{"formula": "CsCl-type LaAg", "sg": "Pm-3m", "xc": "r2SCAN", "ratio of absorption cross-section to particle volume for a small sphere suspended in water at wavelengths of 400 to 700 nm [μm²/μm³]": 27, "ratio of absorption cross-section to particle volume for a small sphere suspended in water at wavelengths of 700 to 1350 nm [μm²/μm³]": 7.7}
{"formula": "Ba2MgCu3As4", "sg": "P-4m2", "xc": "r2SCAN", "ratio of absorption cross-section to particle volume for a small sphere suspended in water at wavelengths of 400 to 700 nm [μm²/μm³]": 10, "ratio of absorption cross-section to particle volume for a small sphere suspended in water at wavelengths of 700 to 1350 nm [μm²/μm³]": 11}
{"formula": "YPt2Si", "sg": "Cmcm", "xc": "r2SCAN", "ratio of absorption cross-section to particle volume for a small sphere suspended in water at wavelengths of 400 to 700 nm [μm²/μm³]": 12, "ratio of absorption cross-section to particle volume for a small sphere suspended in water at wavelengths of 700 to 1350 nm [μm²/μm³]": 5.5}
{"formula": "tetragonal Ba2Pt4Zn3In", "sg": "#115", "xc": "r2SCAN", "ratio of absorption cross-section to particle volume for a small sphere suspended in water at wavelengths of 400 to 700 nm [μm²/μm³]": 23, "ratio of absorption cross-section to particle volume for a small sphere suspended in water at wavelengths of 700 to 1350 nm [μm²/μm³]": 5.4}
{"formula": "trigonal PtAuIn2", "sg": "#164", "xc": "r2SCAN", "ratio of absorption cross-section to particle volume for a small sphere suspended in water at wavelengths of 400 to 700 nm [μm²/μm³]": 21, "ratio of absorption cross-section to particle volume for a small sphere suspended in water at wavelengths of 700 to 1350 nm [μm²/μm³]": 5.4}
{"formula": "PtCu4Au", "sg": "Immm", "xc": "r2SCAN", "ratio of absorption cross-section to particle volume for a small sphere suspended in water at wavelengths of 400 to 700 nm [μm²/μm³]": 17, "ratio of absorption cross-section to particle volume for a small sphere suspended in water at wavelengths of 700 to 1350 nm [μm²/μm³]": 4.9}
{"formula": "orthorhombic Ba3In9Bi2", "sg": "#71", "xc": "r2SCAN", "ratio of absorption cross-section to particle volume for a small sphere suspended in water at wavelengths of 400 to 700 nm [μm²/μm³]": 14, "ratio of absorption cross-section to particle volume for a small sphere suspended in water at wavelengths of 700 to 1350 nm [μm²/μm³]": 4.8}
{"formula": "tetragonal MgTi2Co3", "sg": "#123", "xc": "r2SCAN", "ratio of absorption cross-section to particle volume for a small sphere suspended in water at wavelengths of 400 to 700 nm [μm²/μm³]": 9.3, "ratio of absorption cross-section to particle volume for a small sphere suspended in water at wavelengths of 700 to 1350 nm [μm²/μm³]": 5.7}
{"formula": "orthorhombic Zr4Ru3Zn", "sg": "#47", "xc": "r2SCAN", "ratio of absorption cross-section to particle volume for a small sphere suspended in water at wavelengths of 400 to 700 nm [μm²/μm³]": 12, "ratio of absorption cross-section to particle volume for a small sphere suspended in water at wavelengths of 700 to 1350 nm [μm²/μm³]": 3.4}
{"formula": "SrCaAu10", "sg": "Pmmm", "xc": "r2SCAN", "ratio of absorption cross-section to particle volume for a small sphere suspended in water at wavelengths of 400 to 700 nm [μm²/μm³]": 27, "ratio of absorption cross-section to particle volume for a small sphere suspended in water at wavelengths of 700 to 1350 nm [μm²/μm³]": 6.4}
{"formula": "Th6PdSb2", "sg": "P-62m", "xc": "r2SCAN+rVV10", "ratio of absorption cross-section to particle volume for a small sphere suspended in water at wavelengths of 400 to 700 nm [μm²/μm³]": 18, "ratio of absorption cross-section to particle volume for a small sphere suspended in water at wavelengths of 700 to 1350 nm [μm²/μm³]": 3.1}
{"formula": "cubic HfRuAl3", "sg": "#221", "xc": "r2SCAN", "ratio of absorption cross-section to particle volume for a small sphere suspended in water at wavelengths of 400 to 700 nm [μm²/μm³]": 14, "ratio of absorption cross-section to particle volume for a small sphere suspended in water at wavelengths of 700 to 1350 nm [μm²/μm³]": 5.2}
{"formula": "YMn2C2", "sg": "Fddd", "xc": "r2SCAN", "ratio of absorption cross-section to particle volume for a small sphere suspended in water at wavelengths of 400 to 700 nm [μm²/μm³]": 16, "ratio of absorption cross-section to particle volume for a small sphere suspended in water at wavelengths of 700 to 1350 nm [μm²/μm³]": 6.0}
{"formula": "orthorhombic Mo4N3", "sg": "#44", "xc": "r2SCAN", "ratio of absorption cross-section to particle volume for a small sphere suspended in water at wavelengths of 400 to 700 nm [μm²/μm³]": 12, "ratio of absorption cross-section to particle volume for a small sphere suspended in water at wavelengths of 700 to 1350 nm [μm²/μm³]": 4.1}
{"formula": "monoclinic Ag2Zn4Al3", "sg": "#12", "xc": "r2SCAN", "ratio of absorption cross-section to particle volume for a small sphere suspended in water at wavelengths of 400 to 700 nm [μm²/μm³]": 6.3, "ratio of absorption cross-section to particle volume for a small sphere suspended in water at wavelengths of 700 to 1350 nm [μm²/μm³]": 2.0}
{"formula": "orthorhombic RhPt2B", "sg": "#59", "xc": "r2SCAN", "ratio of absorption cross-section to particle volume for a small sphere suspended in water at wavelengths of 400 to 700 nm [μm²/μm³]": 19, "ratio of absorption cross-section to particle volume for a small sphere suspended in water at wavelengths of 700 to 1350 nm [μm²/μm³]": 3.3}